Computed values

Crystal	Case	Method	Lower bound on the transition state's imaginary frequency [cm-1]
low-cristobalite SiO2(101) carrying 4.9 single (Q³) SiOH groups per 100 Å²	reaction O-SiH3* + iPrOH → O-SiH2(OiPr)* + H2 (co-reactant's ligand exchange; following O-H* + SiH3(NiPr2) → O-SiH3* + HNiPr2; the grafted Si is bonded to one O of the surface), calculated in a cell of 1.63 square nanometers	r²SCAN+rVV10	899